Calculated properties

Crystal  Space group  System  Theory  Largest magnetic moment on any atom after rigid separation by 2.2 Å [μ_B]  Largest magnetic moment on any atom after complete rigid separation [μ_B]
cobalt  P6₃/mmc  decohesion at a (0001) layer of germanium atoms substituting for cobalt, Ge coverage 4.78 atoms nm⁻² or 1 per 4 primitive 1×1 cells, no net cell charge, cleavage through a 1.98 Å interlayer gap  GGA-PBEsol  1.76  1.76